First-principles data

At the r²SCAN level, hexagonal CuSr<sub>2</sub>LiAs<sub>2</sub> (No. 187) shows a Cu 3d orbital occupancy per atom of 9.8, a centre of gravity of the occupied Cu 3d states with respect to the top of the valence band of -2.92 eV, an As 4s orbital occupancy per atom of 1.7, a centre of gravity of the occupied As 4s states with respect to the top of the valence band of -10.47 eV, an As 4p orbital occupancy per atom of 4.8 and a centre of gravity of the occupied As 4p states with respect to the top of the valence band of -2.28 eV.

At the r²SCAN level, hexagonal SnPd<sub>2</sub>Y (No. 194) shows a Sn 5p orbital occupancy per atom of 2.9 and an occupied Sn 5p band center relative to the Fermi level of -2.99 eV.

According to r²SCAN, orthorhombic YTeO<sub>3</sub>Br (No. 62) has a Br 4p orbital occupancy per atom of 5.5, a centre of gravity of the occupied Br 4p states with respect to the top of the valence band of -0.88 eV, an O 2p orbital occupancy per atom of 5.0 and a centre of gravity of the occupied O 2p states with respect to the top of the valence band of -2.31 eV.

At the r²SCAN level, cubic UPa<sub>3</sub>K<sub>4</sub>O<sub>12</sub> (No. 229) shows a U 6d orbital occupancy per atom of 1.6, a centre of gravity of the occupied U 6d states with respect to the top of the valence band of -4.47 eV, a U 5f orbital occupancy per atom of 2.6, a centre of gravity of the occupied U 5f states with respect to the top of the valence band of -2.02 eV, an O 2p orbital occupancy per atom of 4.7 and a centre of gravity of the occupied O 2p states with respect to the top of the valence band of -3.57 eV.

At the r²SCAN level, orthorhombic Ag<sub>6</sub>Mg<sub>6</sub>La (No. 71) shows a La 5d orbital occupancy per atom of 2.9, an occupied La 5d band center relative to the Fermi level of -1.49 eV, a La 4f orbital occupancy per atom of 0.1, an occupied La 4f band center relative to the Fermi level of -1.57 eV, an Ag 4d orbital occupancy per atom of 9.9 and an occupied Ag 4d band center relative to the Fermi level of -5.08 eV.

According to r²SCAN, Sr3Ag7Ge4 (C2/m) has an Ag 4d orbital occupancy per atom of 9.8, an occupied Ag 4d band center relative to the Fermi level of -4.90 eV, a Ge 4s orbital occupancy per atom of 1.7, an occupied Ge 4s band center relative to the Fermi level of -8.30 eV, a Ge 4p orbital occupancy per atom of 3.6 and an occupied Ge 4p band center relative to the Fermi level of -2.21 eV.

At the r²SCAN+rVV10 level, rhombohedral VNb<sub>2</sub>TaTe<sub>8</sub> (No. 160) shows a Te 5s orbital occupancy per atom of 1.8, an occupied Te 5s band center relative to the Fermi level of -11.18 eV, a Te 5p orbital occupancy per atom of 4.2 and an occupied Te 5p band center relative to the Fermi level of -2.81 eV.

According to r²SCAN, hexagonal Zn<sub>2</sub>Cu<sub>3</sub>Ca (No. 191) has a Cu 3d orbital occupancy per atom of 9.8, an occupied Cu 3d band center relative to the Fermi level of -3.15 eV, a Zn 3d orbital occupancy per atom of 10 and an occupied Zn 3d band center relative to the Fermi level of -7.56 eV.

According to r²SCAN+rVV10, C4H10N8O6Sr (P-1) has a H 1s orbital occupancy per atom of 0.4 and a centre of gravity of the occupied H 1s states with respect to the top of the valence band of -7.55 eV.

According to r²SCAN+rVV10, Fr2CrAs2 (Ibam) has a Cr 3d orbital occupancy per atom of 4.9, an occupied Cr 3d band center relative to the Fermi level of -2.26 eV, an As 4s orbital occupancy per atom of 1.7, an occupied As 4s band center relative to the Fermi level of -10.45 eV, an As 4p orbital occupancy per atom of 4.1 and an occupied As 4p band center relative to the Fermi level of -2.20 eV.

At the r²SCAN level, tetragonal Au<sub>2</sub>Mg<sub>9</sub>Ba (No. 141) shows a Ba 5p orbital occupancy per atom of 6.0, an occupied Ba 5p band center relative to the Fermi level of -13.90 eV, an Au 5d orbital occupancy per atom of 9.8 and an occupied Au 5d band center relative to the Fermi level of -4.93 eV.

At the r²SCAN+rVV10 level, rhombohedral BiLa<sub>2</sub>S (No. 166) shows a La 5d orbital occupancy per atom of 2.0, a La 4f orbital occupancy per atom of 0.2, an occupied La 4f band center relative to the Fermi level of -1.93 eV, a Bi 6s orbital occupancy per atom of 1.5, an occupied Bi 6s band center relative to the Fermi level of -10.63 eV and a Bi 6p orbital occupancy per atom of 3.6.

According to r²SCAN+rVV10, tetragonal AcLiOI<sub>2</sub> (No. 129) has an I 5p orbital occupancy per atom of 5.4 and a centre of gravity of the occupied I 5p states with respect to the top of the valence band of -1.44 eV.

According to r²SCAN+rVV10, triclinic C<sub>6</sub>H<sub>13</sub>N<sub>3</sub>O<sub>11</sub>P<sub>2</sub>Zn<sub>2</sub> (No. 2) has a N 2p orbital occupancy per atom of 3.7, a centre of gravity of the occupied N 2p states with respect to the top of the valence band of -6.39 eV, a H 1s orbital occupancy per atom of 0.5, a centre of gravity of the occupied H 1s states with respect to the top of the valence band of -6.55 eV, a Zn 3d orbital occupancy per atom of 9.9 and a centre of gravity of the occupied Zn 3d states with respect to the top of the valence band of -3.84 eV.

At the r²SCAN+rVV10 level, monoclinic Ni<sub>2</sub>MgCa<sub>3</sub> (No. 12) shows a Ni 3d orbital occupancy per atom of 9.1 and an occupied Ni 3d band center relative to the Fermi level of -1.68 eV.

At the r²SCAN level, monoclinic NbSmSr<sub>2</sub>O<sub>6</sub> (No. 14) shows a Sm 5d orbital occupancy per atom of 1.3, a centre of gravity of the occupied Sm 5d states with respect to the top of the valence band of -2.12 eV, a Nb 4d orbital occupancy per atom of 2.5, a centre of gravity of the occupied Nb 4d states with respect to the top of the valence band of -3.06 eV, an O 2p orbital occupancy per atom of 5.0 and a centre of gravity of the occupied O 2p states with respect to the top of the valence band of -1.47 eV.